Task: estimate the PET-MAD-S 1.6 (machine-learned potential) result for BaHgAsF (space group P4/nmm).
Answer: softest optical mode frequency at q = 0 (negative if unstable) 29.50 cm⁻¹